We ran r²SCAN+rVV10 and r²SCAN on orthorhombic cesium selenide Cs₂Se₃ (Cmc2₁) (remark: signs depend on the cell's orientation) and found that its piezoelectric stress coefficient e15 is 0.05 C/m2, its piezoelectric stress coefficient e24 is -0.03 C/m2, its piezoelectric stress coefficient e31 is 0.20 C/m2, its piezoelectric stress coefficient e32 is 0.02 C/m2 and its piezoelectric stress coefficient e33 is 0.06 C/m2.
We ran r²SCAN+rVV10 and r²SCAN on monoclinic strontium calcium tin selenide Sr₂CaSnSe₄ (P2/m) and found that its frequency of the strongest IR mode is 131 cm^-1, its integrated molar absorption coefficient of the strongest IR band is 380 km/mol, its sum of IR intensities is 2281 km/mol and its highest polar LO phonon frequency is 227 cm^-1.
We ran r2SCAN on rhombohedral InAsF₆ (R3̄) and found that its frequency of the strongest IR mode is 658 cm^-1, its integrated molar absorption coefficient of the strongest IR band is 808 km/mol, its sum of IR intensities is 1884 km/mol and its highest polar LO phonon frequency is 714 cm^-1.
When electron carriers in monoclinic HfZrTiNi₃PdAs₄ (Pm) is calculated with HSE06 + SOC, the S at carrier concentration 1e+18 cm⁻³ and T = 900 K is -13 uV/K, the S at carrier concentration 1e+19 cm⁻³ and T = 900 K is -14 uV/K, the S at carrier concentration 1e+20 cm⁻³ and T = 900 K is -23 uV/K and the S at carrier concentration 1e+21 cm⁻³ and T = 900 K is -73 uV/K.
We ran r²SCAN+U on Cr2SiO4 (Fddd) (at 300 K) and found that its κ-weighted median phonon group velocity for transport along the least conductive direction is 2.2 km s⁻¹ and its κ-weighted median phonon lifetime for transport along the least conductive direction is 15 ps.
We ran HSE06 on marcasite-type FeP₂ and found that its high-frequency dielectric constant is 14.8, its optical index n is 3.84, its linear birefringence is 0.082, its reflectivity below the band gap is 0.345 and its electronic contribution to the polarizability is 7.40 Å³ per formula unit.
We ran r²SCAN+U and HSE06 on monoclinic ZnNiP₄O₁₂ (C2/c) and found that its εs is 6.1.
When p-type carriers in triclinic Rb₂H₇P₃O₉ (P1̄) is calculated with HSE06 + SOC (remark: The holes are so heavy that they may hop rather than move in bands, which the calculation assumes), the peak τ-scaled power factor σS²/τ at room temperature is 4.5 ×10¹⁰ W/(m K² s), the peak τ-scaled power factor σS²/τ at 600 K is 3.9 ×10¹⁰ W/(m K² s) and the peak τ-scaled power factor σS²/τ at 900 K is 3.4 ×10¹⁰ W/(m K² s).
When p-type carriers in orthorhombic copper gallium sulfide CuGaS₂ (Pmn2₁) is calculated with r²SCAN + SOC (remark: The undoped crystal's own electrons and holes change the coefficient by 10 μV/K or more up to 10¹⁹ per cm³ at 300 K, up to 10²⁰ at 600 K and up to 10²⁰ at 900 K, and the second set's often at heavier doping and lower temperature too. Those values, of which some even have their sign reversed, hang on the gap, and on giving electrons and holes the same relaxation time. r2SCAN can close a real gap. HSE06 gives these bands a gap of 0.73 eV), the S at carrier concentration 1e+18 cm⁻³ and T = 300 K is -23 uV/K, the S at carrier concentration 1e+19 cm⁻³ and T = 300 K is 117 uV/K, the S at carrier concentration 1e+20 cm⁻³ and T = 300 K is 136 uV/K and the S at carrier concentration 1e+21 cm⁻³ and T = 300 K is 20 uV/K.
When monoclinic barium magnesium gallium phosphide Ba₂MgGa₂P₄ (C2/m) is calculated with r2SCAN, the maximum phonon frequency is 385 cm^-1, the zone-center wavenumber νLO of the highest longitudinal mode is 385 cm^-1, the phonon band centre is 178 cm^-1, the Debye characteristic temperature from the first moment of the phonon spectrum is 342 K, the widest phononic band gap is 0 cm^-1 and the vibrational energy at 0 K is 33.1 meV per atom.
When tetragonal rubidium potassium sodium sulfide RbKNa₂S₂ (P4mm) is calculated with r²SCAN+rVV10 (remark: without LO-TO splitting), the highest optical phonon frequency at Γ is 239 cm^-1.
We ran r2SCAN on Pr3Si2O8Cl (C2/c) and found that its specific heat capacity at constant volume cV (T = 298 K) is 0.397 J/(g K).